First-principles data

DFT-r2SCAN gives C on Sb's site at the Sb core of the 30° Shockley partial in GaSb (F-43m) (Burgers vector 1/6⟨112⟩, line along ⟨110⟩, glide plane (111), core structure: glide set, with its core atoms paired along the line, one defect per 17.3 Å of line) a shortest interatomic distance to C at the core in charge state -1 of 2.03 Å, a net atomic charge of C at the dislocation core from Löwdin population analysis, charge state -1 of -0.73 e, a distance r from the core center, most stable site, charge state -1 of 4.8 Å and a percentage excess in Voronoi volume, in the pristine core, at its preferred site in charge state -1 of -4.3 %.